First-principles data

We ran GGA-PBEsol on Pt8Al in I4/mmm and found that its DOS within ~0.2 eV of EF is 0.895 states/eV per atom. When Fe₂Ge₄La₃ in C2/m, #12 is calculated with BEEF-vdW, the DOS within ~0.2 eV of EF is 0.839 states/eV per atom, the spin polarization ratio near the Fermi energy is -21.05 % and the maximum site-projected spin moment is 0.629 μB. When NbO₂PSr in P4/mmm, #123 is calculated with LAK, the DOS within ~0.2 eV of EF is 0.053 states/eV per atom. We ran r²SCAN on FeLi₄N₂ in Immm, #71 (remark: doubtful: this method may have relaxed the cell to another structure than the given one) and found that its DOS within ~0.2 eV of EF is 0.354 states/eV per atom, its spin polarization ratio near the Fermi energy is 61.16 %, its maximum site-projected spin moment is 2.294 μB and its orbital moment m_orb of the most strongly magnetic element is 0.058 μB. We ran vdW-DF on SrCaIrRh3 in R3m (+1% biaxial strain in the (11-20) plane) and found that its DOS within ~0.2 eV of EF is 1.052 states/eV per atom. We ran r²SCAN+rVV10 on ZrNbSe4 in P2/m (+3% uniaxial strain along [001], other dimensions held) and found that its DOS within ~0.2 eV of EF is 0.452 states/eV per atom, its E_strain is 7.924 meV atom⁻¹ and its uniaxial stress σ (positive in tension) is 3.583 GPa. We ran r²SCAN on PdTa₄ in I4/m, #87 (P = 7.5 GPa) and found that its DOS within ~0.2 eV of EF is 0.824 states/eV per atom. We ran HSE06 on Y4BiS3 in I4/mmm and found that its DOS within ~0.2 eV of EF is 0.361 states/eV per atom, its Hill shear modulus is 42.76 GPa, its Hill-averaged Young's modulus is 109.5 GPa, its C11 is 194.4 GPa, its C12 is 26.13 GPa and its C13 is 23.14 GPa. We ran r²SCAN on AlCo₂Mn in Fm-3m, #225 (+0.75% (001) biaxial strain) and found that its DOS within ~0.2 eV of EF is 0.708 states/eV per atom, its mean Fermi speed is 2.363 10⁵ m/s, its spin polarization ratio near the Fermi energy is -12.91 % and its maximum site-projected spin moment is 3.129 μB. When CeCu₂Sn₂ in I4/mmm, #139 is calculated with MS1 (remark: doubtful: the cells may be in different spin or electronic states, so their differences needn't come from the stated change), the DOS within ~0.2 eV of EF is 0.365 states/eV per atom. When C₅CrMo₂W₂ in Amm2, #38 (-3% (001) biaxial strain) is calculated with LDA, the DOS within ~0.2 eV of EF is 0.207 states/eV per atom. When V3Nb5 in P4/mmm (on the lattice of V3Mo5) is calculated with GGA-PBEsol, the DOS within ~0.2 eV of EF is 1.449 states/eV per atom.